Simulation summary

Crystal, Space group, Case, Theory, Result
HfWC2, "P4/mmm, no. 123", in the HfTaC2 lattice, PBE+SOC, density of states within about 0.2 eV of the Fermi level 0.377 states/eV per atom; mean Fermi velocity 7.202 10⁵ m/s
Fe2PtNi, "Cmmm, no. 65", "-3% [001] uniaxial strain, lateral dimensions fixed", DFT (LDA), density of states within about 0.2 eV of the Fermi level 0.711 states/eV per atom; mean Fermi velocity 3.819 10⁵ m/s; spin polarisation near the Fermi level -30.79 %; largest spin moment on one atom 2.607 μB
ordered Zr0.4Ti0.6N, "I4/mmm, no. 139", (001) in-plane biaxial strain of +1.5%, DFT-PBE, "density of states within about 0.2 eV of the Fermi level 0.451 states/eV per atom; energy relative to the unstrained cell 8.727 meV/atom; mean in-plane stress, positive in tension 8.068 GPa"
Ni3PdSi4, "Pm, no. 6", uniaxially strained by -1.2% along [010], DFT-PBEsol, "density of states within about 0.2 eV of the Fermi level 0.295 states/eV per atom; energy relative to the unstrained cell 0.613 meV/atom; uniaxial stress, positive in tension -0.634 GPa"